First-principles data

According to r2SCAN+rVV10, amorphous C:H (24 at.% H, 2.646 g/cc) (remark: a learned potential made the glass; the glass is under strong stress) has a Cahill–Pohl κ_min at 300 K of 2.0 W m-1 K-1, a κ_min (Cahill-Pohl, high-T limit) of 5.2 W m-1 K-1, a vL of 14.1 km/s and a shear-wave velocity VS of 8.32 km/s.

According to r2SCAN+rVV10, amorphous Ge18Si12Te70 (remark: a learned potential made the glass; its conductivities tend to be high) has a Cahill–Pohl κ_min at 300 K of 0.24 W m-1 K-1, a κ_min (Cahill-Pohl, high-T limit) of 0.25 W m-1 K-1, a vL of 2.23 km/s and a shear-wave velocity VS of 1.25 km/s.